First-principles data

compound	case	functional	remark	result
(101)-oriented alpha-cristobalite SiO2 with 4.9 Q3 Si-OH surface sites per nm²	band of the twist of CH2 bonded to two C (mixed with the rock of CH3 bonded to C; bend of CH bonded to two C and Ru; one mode per cell) at the reacting site after the step O-H* + Ru(EtCp)(dmpd) → O-Ru(EtCp)* + Hdmpd (dmpd = 2,4-dimethylpentadienyl), cell area 1.6 nm²	rev-vdW-DF2	not checked against measurements; the product may have lower forms	infrared intensity (per cell, field normal to the surface) 1.0 km/mol
H-passivated Si(111) surface with one H bonded to each top-layer Si	band of the rock of CH3 bonded to N (mixed with the rock of CH3 bonded to C; the higher in wavenumber of 2 such; 3 modes per cell) at the reacting site after the step Si-H* + Hf(NEtMe)4 → Si-Hf(NEtMe)3* + HNEtMe, cell area 1.2 nm²	rev-vdW-DF2	not checked against measurements; the product may have lower forms	infrared intensity (per cell, field normal to the surface) 12 km/mol
β-Si3N4(0001) functionalized with NH2 at 6.0/nm² and NH at 6.0/nm²	band of the antisymmetric N-H stretch of hydrogen-bonded NH2 bonded to Si (the lower in wavenumber of 2 such; 3 modes per cell) at the reacting site after the step N-MoF5* + N2H4 → N-MoF4(NHNH2)* + HF (earlier: MoF6 binds at N-H and loses F as HF; one surface proton had also moved), cell area 1.5 nm²	DFT-PBEsol	not checked against measurements; the product may have lower forms; rough, from few k-points	infrared intensity (per cell, summed over both in-plane directions) 430 km/mol